Calculated properties

Formula & System & Functional & Remark & SH-radical binding energy (bound if >0), q = 0 before and after binding [eV] & Energy released on binding a free SH radical, E_F at the VBM of In0.5Ga0.5As [eV] & Binding energy relative to an isolated SH radical (positive if bound), E_F at the middle of the In0.5Ga0.5As gap [eV] & E_bind (> 0 for bound) with respect to free SH•, E_F at CBM(In0.5Ga0.5As) [eV] \\
\hline
Ga dangling bond (backed by two As and one O) with added SH near the interface of Al2O3 on cation-terminated In0.5Ga0.5As(001) & in In0.5Ga0.5As, 0.3 Å from the lower cation-terminated In0.5Ga0.5As(001)/Al2O3 interface (no. 2) & HISS & one site in one model; the site was built around H, so may be tight; a lower structure may be missing; the passivant also bonds to other atoms; not checked against measurements & 3.05 & 1.66 & 2.08 & 2.50 \\